Calculations on Fe7Pb [I4/mmm] with LDA yield a formation enthalpy of 0.23 eV per atom.

Calculations on tetragonal Li3 O4 V1 [I4/mmm] with r²SCAN yield a formation enthalpy of -2.41 eV per atom.

With PET-OMat-S (machine-learned potential), we obtain for Ag3Mn3VS8 [R-3m] a formation enthalpy of -0.45 eV per atom.

With AM05, we obtain for rhombohedral Ga2 In5 Sb7 [R3m] (remark: doubtful: it includes the strain energy of another functional's geometry) a formation enthalpy of -0.09 eV per atom.

Calculations on tetragonal Cr1 Mo2 N2 Si1 [P4mm] with RPA@r2SCAN yield a formation enthalpy of -0.15 eV per atom.

Calculations on monoclinic Cs1 Sc1 Se2 [C2/c] with LDA (remark: doubtful: it includes the strain energy of another functional's geometry) yield a formation enthalpy of -1.46 eV per atom.

Calculations on AlWTiHf2N5 [Imm2] with PBEsol yield a formation enthalpy of -1.41 eV per atom.

With PET-OMAD-S (machine-learned potential), we obtain for trigonal Cd2 Mg1 Te4 Zn1 [P3m1] a formation enthalpy of -0.48 eV per atom.

Calculations on rhombohedral Cl6 Co1 Rh1 [R3̄] with optPBE-vdW (remark: doubtful: it includes the strain energy of another functional's geometry) yield a formation enthalpy of -0.70 eV per atom.

Calculations on monoclinic Bi4 Cs3 Rb1 Sn4 [Cm] with r²SCAN yield a formation enthalpy of -0.36 eV per atom.

With PET-OMat-S (machine-learned potential), we obtain for Ti3TaCo4Al4 [Pmm2] a formation enthalpy of -0.28 eV per atom.

With PBEsol, we obtain for hexagonal Hf2 N2 Se1 [P6₃/mmc] a formation enthalpy of -1.81 eV per atom.

Calculations on tetragonal O1 Rb2 [I4₁/amd] with GAM yield a formation enthalpy of -0.57 eV per atom. Measurements on O1 Rb2 (Fm-3m) find a formation enthalpy of -78.9 kcal/mol (marked doubtful in source).

Calculations on trigonal Ag1 Ga1 Se2 [P3m1] with PBEsol yield a formation enthalpy of -0.29 eV per atom. When Ag1 Ga1 Se2 (I-42d) is measured, the formation enthalpy is -239.4 kJ/mol (298 K, EMF).

Calculations on monoclinic Ga3 Mg2 Ni2 [C2/m] with PBEsol yield a formation enthalpy of -0.38 eV per atom.

With MACE-MPA-0 (machine-learned potential), we obtain for Rh4NiCu5 [P3m1] a formation enthalpy of 0.07 eV per atom.

With PBEsol, we obtain for trigonal Cl6 Cs1 Fe1 Mn1 [P3̄1c] (remark: not the ground state) a formation enthalpy of -1.18 eV per atom.

Calculations on hexagonal N1 Nb2 S1 [P6₃/mmc] with PBEsol yield a formation enthalpy of -1.08 eV per atom.

With HSE06, we obtain for FeNi3Ag [Cmcm] (remark: doubtful: it includes the strain energy of another functional's geometry) a formation enthalpy of 0.10 eV per atom.

Calculations on tetragonal Cd1 Hf1 Rh4 Zn2 [P4/mmm] with MS-PBEl (remark: doubtful: it includes the strain energy of another functional's geometry) yield a formation enthalpy of -0.55 eV per atom.

Calculations on hexagonal Au3 Si2 Y1 [P6/mmm] with PBEsol yield a formation enthalpy of -0.31 eV per atom.

Calculations on InBNP [C2/m] with HSE06 (remark: doubtful: it includes the strain energy of another functional's geometry) yield a formation enthalpy of -0.13 eV per atom.

With PBEsol, we obtain for Mg6OsS6O2 [I4/mmm] a formation enthalpy of -1.30 eV per atom.

Calculations on monoclinic Cd1 Pb1 S3 Se1 Sn2 [Cm] with r²SCAN (remark: doubtful: it includes the strain energy of another functional's geometry) yield a formation enthalpy of -0.53 eV per atom.

With LDA, we obtain for monoclinic Al2 S2 Se3 [Cm] a formation enthalpy of -0.72 eV per atom.

With SevenNet-0 (machine-learned potential), we obtain for BaCu2GaS4 [I-42m] a formation enthalpy of -0.84 eV per atom.

With r²SCAN, we obtain for monoclinic La1 N2 O1 Ta1 [P2₁/c] (remark: doubtful: it includes the strain energy of another functional's geometry) a formation enthalpy of -2.29 eV per atom.

With PBEsol, we obtain for tetragonal Ag2 Au1 Co1 In2 [P4̄m2] a formation enthalpy of 0.11 eV per atom.

Calculations on tetragonal Ga1 H5 Na2 [P4/mmm] with PET-OMAD-S (machine-learned potential) yield a formation enthalpy of -0.03 eV per atom.

Calculations on Co3NiAl4 [Im-3m] with MACE-MPA-0 (machine-learned potential) yield a formation enthalpy of -0.61 eV per atom.

With PBEsol, we obtain for FePbTeO6 [P312] a formation enthalpy of -1.23 eV per atom.

Calculations on Ba2MgN6Si6O6 [R-3] with PBEsol yield a formation enthalpy of -1.90 eV per atom.